According to r2SCAN meta-GGA, Nb6GeSb [Pm-3] has an incompressibility of 182 GPa.